Calculated properties

Within r2SCAN+U, NiIn2GeO6 (No. 7) is found to have a computed band-gap energy of 2.01 eV.
BaZrNbSe5 (No. 2) was studied in r2SCAN, where its computed band-gap energy equals 0.39 eV.
Within r2SCAN, CuMgGe3N5 (No. 9) is found to have a computed band-gap energy of 0.94 eV.
Within r2SCAN, Nb3CrMn2Si3 (No. 38) is found to have a computed band-gap energy of 0.00 eV.
Within r2SCAN+U+rVV10, Sr2CoO3Cl (No. 67) is found to have a computed band-gap energy of 0.93 eV.
Cr6WO12 (R-3) was studied in r2SCAN, where its computed band-gap energy equals 0.65 eV.
bunsenite (nickel monoxide) was studied in r2SCAN+rVV10, where its computed band-gap energy equals 2.40 eV. In the lab, it shows a band gap of 3.7 eV (rock salt).
Within r2SCAN+rVV10, AcAgCdSb2 (No. 156) is found to have a computed band-gap energy of 0.49 eV.
MgSn2VO6 (No. 2) was studied in r2SCAN+U, where its computed band-gap energy equals 1.04 eV.
Tl2Sb4S (No. 166) was studied in r2SCAN+rVV10, where its computed band-gap energy equals 0.00 eV.
CsCuMoS4 (No. 82) was studied in r2SCAN, where its computed band-gap energy equals 1.49 eV.
Within r2SCAN+rVV10, Au2HfS3 (No. 6) is found to have a computed band-gap energy of 0.00 eV.
Gd3InO6 (No. 148) was studied in HSE06, where its computed band-gap energy equals 4.97 eV.
Within r2SCAN+rVV10, AlZrMoS5 (C2/m) is found to have a computed band-gap energy of 0.08 eV.
La3B2 (P4/mbm) (no spin) was studied in r2SCAN, where its computed band-gap energy equals 0.00 eV.
HgNbSe3 (No. 4) was studied in r2SCAN+rVV10, where its computed band-gap energy equals 0.23 eV.